First-principles data

When PtCoSi (space group F4̄3m, cubic) is calculated with DFT-r2SCAN, the lowest optical phonon at the zone centre (negative if imaginary) is 236.8 cm⁻¹.

We ran PET-OMAD-S (machine-learned potential) on a 2D form of PtSSe and found that its lowest optical phonon at the zone centre (negative if imaginary) is 209.5 cm⁻¹.

When Cs₂AuF₄ (space group I4/mmm, tetragonal) is calculated with SevenNet-l3i5 (machine-learned potential), the lowest optical phonon at the zone centre (negative if imaginary) is 40.09 cm⁻¹.

When Ca₂OsH₆ (space group Fm3̄m, cubic) (+2% biaxial strain in the (110) plane) is calculated with MACE-MPA-0 (machine-learned potential), the lowest optical phonon at the zone centre (negative if imaginary) is 133.6 cm⁻¹.

When SnGe (space group P63mc) (+2.4% uniaxial strain along [0001], other dimensions held) is calculated with DFT (LDA), the lowest optical phonon at the zone centre (negative if imaginary) is 44.11 cm⁻¹.

When layered perovskite Cs₃Sb₂Br₉ is calculated with MACE-MPA-0+D3(BJ) (machine-learned potential), the lowest optical phonon at the zone centre (negative if imaginary) is 18.66 cm⁻¹.

When 2H-CuInO2 (space group P63/mmc) (+3.6% shear strain between [11-20] and [0001]) is calculated with vdW-DF-cx, the lowest optical phonon at the zone centre (negative if imaginary) is 36.52 cm⁻¹.

When CSi₁₃ (space group R3, rhombohedral) is calculated with PET-OMAD-S (machine-learned potential), the lowest optical phonon at the zone centre (negative if imaginary) is 151.7 cm⁻¹.

When LiBr (space group I4/mmm, tetragonal) (on the lattice of LiCl) is calculated with DFT (LDA), the lowest optical phonon at the zone centre (negative if imaginary) is 66.06 cm⁻¹.

We ran Tersoff (force field) on Ge₅Si (space group P3̄m1, trigonal) and found that its lowest optical phonon at the zone centre (negative if imaginary) is 53.85 cm⁻¹.

When half-Heusler ScNiBi (space group F-43m) is calculated with DFT-r2SCAN, the lowest optical phonon at the zone centre (negative if imaginary) is 177.3 cm⁻¹.

When ZrHf₂O₆ (space group C222, orthorhombic) is calculated with MACE-MPA-0 (machine-learned potential), the lowest optical phonon at the zone centre (negative if imaginary) is -35.09 cm⁻¹.